Nb2In5, thin (100)-oriented layer, approximately 10 Å thick, with Zn on the outermost In sites by mBEEF -> WF 4.13 eV
PtTe5, thin (100)-oriented layer, with a thickness of about 10 Å by DFT (PBEsol) -> electronic density of states near the Fermi level (within about 0.2 eV) 0.616 states/eV per atom
hexagonal Ta2CN in P-6m2 by vdW-DF-C09 -> electronic density of states near the Fermi level (within about 0.4 eV) 0.505 states/eV per atom
Ta3Mn7FeAl in P3m1, neutral Al-on-Ta antisite (next to 3 Al, 3 Fe, 9 Mn and 1 Ta), 36-atom cell by r2SCAN meta-GGA -> avg. 1NN radial relaxation around the defect (+ outward, − inward) -0.018 angstrom, maximum host-atom displacement 0.041 angstrom